formula; symmetry; theory; bulk modulus of elasticity [GPa]
Hf2Co3Al; P63/mmc; r²SCAN; 159
hexagonal CuTi4C2S; P-6m2; r²SCAN; 161
V4C2PS; P-6m2; r²SCAN; 220
tetragonal InHg2AgTe4; I-42m; r2SCAN+rVV10; 43.9